Formula; System; Functional; Remark; Result
amorphous HfO2 surface with an OH density of 6.7 nm⁻²; reaction O-H* + RuCp2 → O-Ru(C5H5)* + CpH (RuCp2 = bis(cyclopentadienyl)ruthenium), 1.19 nm² cell; r²SCAN+rVV10; one patch of a glass that a learned potential made; bond distance of the new Ru-O bond in the final state 2.13 angstrom
oxygen vacancy near the HfO2/Si(001) interface; 1.1 Å into the amorphous HfO2 from interface 1, the upper (001) face of Si against HfO2, at a site bonded to 2 Hf + 1 Si, Fermi level at the VBM of Si, against O2 molecules; hybrid DFT (HSE06); "one site in one model; not checked against measurements"; E_f (q = 0) 5.30 eV
gas-phase formation of CH3OSi(OCH3)(SiH3)OCH3 and SiH3OCH3 from Si(OCH3)4 and Si2H6 by silylation; -; transition-state theory with Eckart tunneling on ωB97M-V//ωB97X-D3(BJ); not checked against measurements; "log10 of the high-pressure-limit rate constant (cm³ molecule⁻¹ s⁻¹) at 100 °C -41.0; log10 of the high-pressure-limit rate constant (cm³ molecule⁻¹ s⁻¹) at 200 °C -35.5; log10 of the high-pressure-limit rate constant (cm³ molecule⁻¹ s⁻¹) at 300 °C -31.9; log10 of the high-pressure-limit rate constant (cm³ molecule⁻¹ s⁻¹) at 400 °C -29.4"
F-terminated Si(100)-(2×1) (one F per dimer atom); "B atom (in BCl2; bonded to 2 Cl, and to F of the surface) of reacted BCl3 (split into BCl2F (with F from the slab, with no bond to the surface) and Cl (on Si)), coverage 0.85 per nm²"; HSE06 ΔSCF on r²SCAN+rVV10 geometries; "not checked against measurements; other products may be lower; less sure, as electrons probably drifted into a level that the hole pulls down"; B 1s binding energy shift relative to B bonded to 3 Cl in gas-phase BCl3 -0.05 eV
gas-phase dissociative electron attachment e⁻ + Zr(CH2SiMe3)Cl3 → Zr(CH2SiMe3)Cl2⁻ + Cl; -; ωB97M-V//ωB97X-D3(BJ); "not checked against measurements; a ground state's spin is unsure"; thermodynamic threshold (T = 0 K) 3.91 eV
adsorbate-free Rh (111) facet; C atom (bonded to 2 H and 2 C) of intact adsorbed EtCOOH, coverage 1.01 per nm²; r²SCAN ΔSCF on r²SCAN+rVV10 geometries; not checked against measurements; initial-state part of the C 1s shift (relative to C bonded to 2 H and 2 C in gaseous EtCOOH, after adding the adsorbate-free surface's work function) 1.15 eV
Co at the Σ7 (0001) twist grain boundary in hcp Ru; substituting for Ru, 0.75 solute atoms per nm²; PBEsol + Landauer transport; "the same calculation in r2SCAN missed its lab check on pure metals' clean boundaries; what a magnetic solute adds depends strongly on the functional; may not be converged"; "additional specific resistance due to the solute -0.006 fΩ m²; areal resistance 0.619 fΩ m²; 1 − T̄ (T̄ = mean electron transmission probability) 50.9 %; Landauer G/A 0.8227 ×10¹⁵ S/m²"
Mn adatom on a free-standing 1T-TiS2 monolayer containing a single top-layer S vacancy; -; rev-vdW-DF2 on r²SCAN+rVV10 geometries; not checked against measurements; "permeation barrier through the sheet from the upper side, relative to the adsorption site where the atom lands 1.73 eV; permeation barrier through the sheet from the lower side, relative to the adsorption site where the atom lands 1.64 eV"